Task: estimate the BEEF-vdW result for β-KrF2 (at 2 GPa).
Answer: minimum optical phonon frequency ω_min at the Γ point (imaginary modes negative) 37.84 cm⁻¹

Task: estimate the r²SCAN result for Ag4Al3 in Immm (+2% biaxial strain parallel to (001)).
Answer: minimum optical phonon frequency ω_min at the Γ point (imaginary modes negative) 48.16 cm⁻¹

Q: What does CHGNet 0.3.0 (machine-learned potential) give for Ta2Li in P2_1/m (at 15 GPa) (remark: doubtful: it relaxed to a cell whose proportions differ from the given one's by over 8%)?
A: The minimum optical phonon frequency ω_min at the Γ point (imaginary modes negative) is 58.51 cm⁻¹.

Q: What does HSE give for Pb2In2O5 in P4/mmm (keeping the Ba2In2O5 lattice)?
A: The minimum optical phonon frequency ω_min at the Γ point (imaginary modes negative) is -160.4 cm⁻¹.